The etch step (*O)3Si(CH3) + HF(g) + H2O(g) → (*O)2SiF(CH3) + *OH + H2O(g) (HF breaking the Si-O back bond, with H2O as the proton's relay) on α-SiO$_{2}$ (cristobalite) (101) with 4.9 surface Si-CH$_{3}$ moieties per nm² (1.63 nm² slab model) was studied in HSE06-D3(BJ)//r2SCAN+rVV10 with a CCSD(T) cluster correction (remark: not checked against measurements; a better way to the gas may need less), where its desorption energy of the gas-phase product equals 0.14 eV. The etch step (*Ge)GeBr3 + Br(g) → *Ge• + GeBr4(g) (Br• breaking the last Ge-Ge back bond; once the site has reacted with 2 HBr) on Ge(100)-(2×1), with one H on each dimer atom (1.28 nm² cell) was studied in RPBE//r2SCAN+rVV10 (remark: not checked against measurements; a structure isn't fully relaxed; its electronic state is in doubt), where its product desorption energy equals -0.35 eV. Within RPBE//r2SCAN+rVV10, the reaction N-H* + V(NMe2)4 → N-V(NMe2)3* + HNMe2 (first ligand exchange) on (0001) surface of β-Si$_{3}$N$_{4}$ covered by 6.0 NH$_{2}$ and 6.0 NH per nm² (lateral cell area of 1.50 nm²) (remark: not checked against measurements; includes a rearrangement after desorption) is found to have a desorption energy of the gaseous product of -2.00 eV.